rVV10 predicts that C32H22CuN8O4S4 in P1 has a longest distance from S to its first shell of neighbours of 1.744 Å. PBE0 predicts that SrO6Br2 in C2/c (remark: without LO-TO splitting) has a highest zone-center phonon of 864 cm⁻¹. PBEsol gives lead niobate in Pmma a formation energy of -2.44 eV per atom. HSE06 predicts that Sc2SiO in R-3m has a density of states within about 0.2 eV of the Fermi level of 0.420 states/eV per atom and a mean Fermi velocity of 5.091 10⁵ m/s. r2SCAN+D3(BJ) predicts that Sr3Ta2TiO9 in P-3m1 (-2.4% uniaxial strain along [11-20]) has a density of states within about 0.4 eV of the Fermi level of 0.223 states/eV per atom, an energy relative to the unstrained cell of 5.606 meV/atom and a uniaxial stress, positive in tension of -5.961 GPa. r2SCAN predicts that Nb3Au2 in I4/mmm (-1.5% uniaxial strain along [001]) has a density of states within about 0.2 eV of the Fermi level of 0.632 states/eV per atom, an energy relative to the unstrained cell of 2.698 meV/atom and a uniaxial stress, positive in tension of -3.132 GPa. r2SCAN predicts that Ni3Ag2Cu2 in C2/m (remark: doubtful) has a formation energy of 0.22 eV per atom. HSE06 predicts that Nb2Cr3Mo4 in P-3m1 has a density of states within about 0.2 eV of the Fermi level of 0.443 states/eV per atom. r2SCAN gives HfPo in Fm-3m a formation energy of 0.28 eV per atom. PBEsol gives Cs5CoSeO2 in P4/mmm a lattice constant a of 5.807 Å, a lattice constant c of 9.267 Å, a density of 4.434 g/cm³ and a mean distance to the nearest neighbour of 2.626 Å. HSE06 predicts that TiNbPt14 in P-1 has a density of states within about 0.4 eV of the Fermi level of 0.577 states/eV per atom. r2SCAN gives RhZn2Ga in P21/m a shortest distance from Zn to its first shell of neighbours of 2.423 Å and a longest distance from Zn to its first shell of neighbours of 2.865 Å. r2SCAN predicts that Nb2CoAl4 in Cm (spins alternating (110) planes) has a density of states within about 0.4 eV of the Fermi level of 0.368 states/eV per atom, a largest spin moment on one atom of 1.577 μB and an energy relative to the ferromagnetic start of -22.61 meV per Co atom. LDA predicts that V3Mn4Si in Pmmm has a magnetic moment of 0.12 μB per atom. r2SCAN-L predicts that YHI2 in P63/mmc has a computed smallest direct gap of 3.273 eV. MS-B86bl predicts that TiPdAu6 in C2/m has a density of states within about 0.2 eV of the Fermi level of 0.568 states/eV per atom.